Calculated properties

## Al4P2AsSb in Pmm2, orthorhombic
DFT (PBEsol) results
mean electron effective mass: 0.27 electron masses

## SnSi2P3 in P1, triclinic
r²SCAN+D3(BJ) results
remark: doubtful
mean electron effective mass: 0.29 electron masses

## Zn3CdSTe3 in R3m, rhombohedral
DFT (PBEsol) results
mean electron effective mass: 0.09 electron masses

## YSi2NbO8 in I-4m2, tetragonal
DFT (r2SCAN) results
mean electron effective mass: 2.39 electron masses

## CuLa2LiO2Se2 in P-4m2, tetragonal
PBEsol+D3(BJ) results
remark: doubtful
mean electron effective mass: 0.46 electron masses

## BiAl2LiO6 in R3, rhombohedral
DFT (r2SCAN) results
mean electron effective mass: 0.42 electron masses

## Zn2MgSe3 in P3m1, trigonal
hybrid DFT (HSE06) results
mean electron effective mass: 0.15 electron masses

## Li2CaMgCl6 in R3
DFT (r2SCAN) results
remark: doubtful
mean electron effective mass: 1.30 electron masses

## RhFeF6 in R-3, rhombohedral
DFT (r2SCAN) results
mean electron effective mass: 1.62 electron masses

## Ge4S5O3 in P1, triclinic
r²SCAN+rVV10 results
mean electron effective mass: 0.69 electron masses

## YTlSnI6 in P312
MS-PBEl results
remark: doubtful
mean electron effective mass: 0.98 electron masses

## CaMgSn2O6 in R3
r²SCAN+D3(BJ) results
mean electron effective mass: 0.34 electron masses

## Al2CTe in I-42d, tetragonal
DFT (r2SCAN) results
mean electron effective mass: 0.29 electron masses

## GaBP2 in P-4m2, tetragonal
DFT (r2SCAN) results
mean electron effective mass: 0.26 electron masses

## strontium scandate in C2/m, monoclinic
rVV10 results
remark: doubtful
mean electron effective mass: 1.91 electron masses

## Cu2TeI2Br4 in P-1, triclinic
vdW-DF2 results
mean electron effective mass: 0.49 electron masses

## Ag3K3P2 in R-3m, rhombohedral
PBEsol+D3(BJ) results
mean electron effective mass: 0.22 electron masses

## HfSiC2 in Pmc21, orthorhombic
DFT (r2SCAN) results
remark: doubtful
mean electron effective mass: 0.75 electron masses

## CdSbO2I in P21/m, monoclinic
AM05+U results
mean electron effective mass: 0.47 electron masses

## In2GdRbI6 in R3, rhombohedral
hybrid DFT (HSE06) results
mean electron effective mass: 1.72 electron masses

## LiSeAsS in Pm, monoclinic
rev-vdW-DF2 results
mean electron effective mass: 0.13 electron masses

## NaRb3I4 in Cmmm, orthorhombic
DFT (PBEsol) results
mean electron effective mass: 0.32 electron masses

## GaKMg2S4 in I-42m, tetragonal
hybrid DFT (HSE06) results
mean electron effective mass: 0.27 electron masses

## PdTeO3 in P21/m, monoclinic
LDA (VWN) results
mean electron effective mass: 0.71 electron masses

## magnesium hafnate in R-3, rhombohedral
AM05 results
mean electron effective mass: 1.95 electron masses

## RbAgS in P-6m2
DFT (r2SCAN) results
mean electron effective mass: 0.13 electron masses

## MgZnCd3Te5 in P1
DFT (r2SCAN) results
mean electron effective mass: 0.12 electron masses

## CdB2GeO6 in R-3, rhombohedral
DFT (PBEsol) results
mean electron effective mass: 0.48 electron masses

## Rb2AsOF5 in I4mm, tetragonal
DFT (r2SCAN) results
mean electron effective mass: 0.79 electron masses

## In3GaAlN5 in R3m
vdW-DF results
mean electron effective mass: 0.08 electron masses

## BiRb2SbO4 in C2, monoclinic
r²SCAN+D3(BJ)-ATM results
mean electron effective mass: 0.89 electron masses

## GeAlGaO4 in Cc
AM05 results
mean electron effective mass: 1.07 electron masses